DFT results

Crystal	Symmetry	Case	Functional	Density of states within about 0.2 eV of the Fermi energy [states/eV per atom]
Ti₃S₄Te₂	P3̄m1, trigonal	-2.25% biaxial strain in the (0001) plane	LDA	0.415
Ta3Fe	Pm-3n	-	AM05	0.730